RPBE run on atomic N adsorbed on bare θ-TaN(0001), ending in Ta, coverage 1.12 per nm² (remark: the surface is metastable, as it has a lower form) finished: shortest bond from adsorbate N to surface Ta = 2.04 Å